CuSr2O2Br2 (I4/mmm), on the r2SCAN+D3 structure
functional: HSE06
remark: on the structure from r²SCAN+D3
electronic dielectric constant: 3.96